DFT results

[r2SCAN meta-GGA] CaY5P2S4 (P-3m1): polarization-dependent reflectance difference (633 nm) = 15 points, imaginary part of the interband dielectric function averaged over 800–2500 nm = 16.2, ⟨σ_abs⟩/V over the 700–1350 nm band for a small sphere in H₂O = 34.8 μm² per μm³, ⟨σ_abs⟩/V over the 400–700 nm band for a small sphere in H₂O = 11.1 μm² per μm³